Calculated properties

According to LAK + Landauer transport, interstitial O at the asymmetric 33.6° grain boundary (-2 -13 5)/(-3 -3 2) (Σ33) in bcc Mo (site ranked 1 of 90 from the most stable by a learned potential, 0.72 solute atoms per nm²) (remark: the same calculation in r2SCAN missed its lab check on pure metals' clean boundaries) has an excess specific resistance relative to the clean boundary of 0.037 fΩ m², a RA product of 0.923 fΩ m², a R̄ (incident from (-2 -13 5) grain) of 52.2 %, a R̄ (incident from (-3 -3 2) grain) of 51.7 % and a G/A (Landauer) of 0.5631 ×10¹⁵ S/m².